Computed values

With HISS, we obtain for the indium bismuth sulfide In2BiS (Fddd, No. 70) a theoretical energy band gap of 0.0 eV.

With HSE06, we obtain for a (10-10)-oriented surface of intermetallic Sc3AgIn2 (P-3m1, No. 164) (slab thickness = 4.3 Å) a theoretical energy band gap of 0.0 eV.

Calculations on the (100) surface of BaMg2AgSi (I4mm) (4.5 Å film) with LDA yield a theoretical energy band gap of 0.0 eV.

With PBEsol+SOC, we obtain for intermetallic RuFe2Al3 (P4/mmm, No. 123) a theoretical energy band gap of 0.0 eV.